1. orthorhombic Ga2Se3 in Imm2: r²SCAN mass density 4.946 g/cm3, mean distance to the closest neighbouring atom 2.382 Å, a-axis length 3.856 Å, b-axis lattice constant 11.64 Å, c lattice constant 5.627 Å, average distance from the Se site to the atoms in its nearest-neighbour shell 2.428 Å
2. BaPtGa2 in R-3m: r²SCAN mass density 8.114 g/cm3, mean distance to the closest neighbouring atom 2.790 Å, a-axis length 4.331 Å, c lattice constant 17.83 Å, Pt-site bond length averaged over the 6 nearest neighbours 2.575 Å
3. VAl in Cmmm: r²SCAN mass density 4.613 g/cm3, mean distance to the closest neighbouring atom 2.641 Å, a-axis length 3.557 Å, b-axis lattice constant 3.906 Å, c lattice constant 4.038 Å, Al-site bond length averaged over the 8 nearest neighbours 2.666 Å
4. LiZnH3 in R-3c: r²SCAN mass density 2.600 g/cm3, mean distance to the closest neighbouring atom 1.684 Å, a-axis length 4.835 Å, c lattice constant 14.26 Å, mean separation ⟨d⟩ between zinc and its 6 closest neighbors 2.239 Å
5. Ce2O2Te in P-3m1: GGA-PBEsol mass density 7.219 g/cm3, mean distance to the closest neighbouring atom 2.494 Å, a-axis length 3.986 Å, c lattice constant 7.352 Å, Ce-site bond length averaged over the 4 nearest neighbours 2.355 Å
6. InGa3NP2As in Pmm2: r²SCAN mass density 5.058 g/cm3, mean distance to the closest neighbouring atom 2.192 Å, a-axis length 3.827 Å, b-axis lattice constant 7.589 Å, c lattice constant 5.367 Å, mean shortest distance from In to any other atom 2.246 Å
7. VNO in P2_1/c: r²SCAN mass density 5.018 g/cm3, mean distance to the closest neighbouring atom 1.835 Å, a-axis length 4.716 Å, b-axis lattice constant 4.693 Å, c lattice constant 4.906 Å, angle between the a and c axes of the conventional cell 99.31 degrees
8. Sn7C in P-43m: r²SCAN mass density 5.884 g/cm3, mean distance to the closest neighbouring atom 2.507 Å, a-axis length 6.196 Å, mean separation ⟨d⟩ between carbon and its 4 closest neighbors 2.315 Å, mean separation ⟨d⟩ between tin and its 4 closest neighbors 2.754 Å
9. vacancy-ordered double perovskite Rb2TiCl6 in Fm-3m: GGA-PBEsol mass density 2.950 g/cm3, mean distance to the closest neighbouring atom 2.597 Å, a-axis length 9.904 Å, Ti-site bond length averaged over the 6 nearest neighbours 2.337 Å [measured: density 2.92 g/cm³ (298 K), a = 9.94 Å (K2PtCl6 type (J1_1))]
10. BaSr2CaSeS3 in Pm: r²SCAN mass density 3.805 g/cm3, mean distance to the closest neighbouring atom 3.013 Å, a-axis length 7.488 Å, b-axis lattice constant 4.340 Å, c lattice constant 7.502 Å, angle between the a and c axes of the conventional cell 109.1 degrees
11. Sn2SiGe4C in Cm: r²SCAN mass density 5.404 g/cm3, mean distance to the closest neighbouring atom 2.247 Å, a-axis length 7.803 Å, b-axis lattice constant 7.943 Å, c lattice constant 5.632 Å, angle between the a and c axes of the conventional cell 90.44 degrees
12. Nb4Rh in I4/m: r²SCAN mass density 9.208 g/cm3, mean distance to the closest neighbouring atom 2.796 Å, a-axis length 7.183 Å, c lattice constant 3.317 Å, Nb-site bond length averaged over the 8 nearest neighbours 2.813 Å
13. WMnMoAl in F-43m: r²SCAN mass density 10.07 g/cm3, mean distance to the closest neighbouring atom 2.686 Å, a-axis length 6.203 Å, Mo-site bond length averaged over the 8 nearest neighbours 2.686 Å
14. YNi2Al3 in P6/mmm: r²SCAN mass density 5.071 g/cm3, mean distance to the closest neighbouring atom 2.582 Å, a-axis length 5.230 Å, c lattice constant 3.970 Å, Ni-site bond length averaged over the 6 nearest neighbours 2.494 Å
15. Rh2CdIn in P4/mmm: r²SCAN mass density 11.02 g/cm3, mean distance to the closest neighbouring atom 2.754 Å, a-axis length 3.191 Å, c lattice constant 6.407 Å, Cd-site bond length averaged over the 8 nearest neighbours 2.794 Å
16. AsPO2F6 in P-1: r²SCAN+D3(BJ) mass density 3.258 g/cm3, mean distance to the closest neighbouring atom 1.609 Å, a-axis length 5.418 Å, b-axis lattice constant 6.953 Å, c lattice constant 7.085 Å, As-site bond length averaged over the 6 nearest neighbours 1.769 Å